Computed values

| Crystal | Symmetry | Case | Functional | Remark | Energy of formation [eV per atom] |
|---|---|---|---|---|---|
| Pb3In2O6 | I4/mmm | - | AM05 | doubtful: it includes the strain energy of another functional's geometry | -1.10 |
| HfTi2Te6 | P-31m, no. 162 | ordering with P-31m symmetry, 33% of pairs unlike | BEEF-vdW | - | -0.71 |
| Lu2Pd5B4 | Fmmm, no. 69 | - | SOGGA11 | - | -0.40 |
| Sn3GeSe4 | R3m | - | WC | doubtful: it includes the strain energy of another functional's geometry | -0.38 |
| Hf3Cr2In3 | Immm, no. 71 | magnetic ordering: ferromagnetic | DFT (PBEsol) | - | 0.05 |
| As3Cl14Br | I4/m, no. 87 | - | hybrid DFT (HSE06) | - | -0.45 |
| W2TiSi2C5 | P3m1, no. 156 | - | DFT (r2SCAN) | - | 0.13 |
| Cd3Zn3SeTe5 | P2/m, no. 10 | - | DFT (r2SCAN) | - | -0.33 |
| In4AsSb3 | Pc, no. 7 | - | WC | doubtful: it includes the strain energy of another functional's geometry | -0.10 |
| C6H9N3S2 | P21, no. 4 | - | HSE06+D3(BJ) | doubtful: it includes the strain energy of another functional's geometry | -0.10 |
| CsNaTlBi | R3m, no. 160 | - | optB86b-vdW | doubtful: it includes the strain energy of another functional's geometry | -0.31 |
| zirconium monosulfide (ZrS) | P4/nmm, no. 129 | - | DFT (PBEsol) | - | -1.61 |
| Fe4Ni3Mn | Pmmm, no. 47 | - | DFT (PBEsol) | doubtful | -0.04 |
| HfZrSi4C6 | Cm, no. 8 | - | DFT (LDA) | doubtful: it includes the strain energy of another functional's geometry | -0.06 |
| Pt3Pd4Sn | C2/m, no. 12 | - | DFT (r2SCAN) | - | -0.25 |
| CaMn2NbO6 | P1 | - | hybrid DFT (HSE06) | - | -2.49 |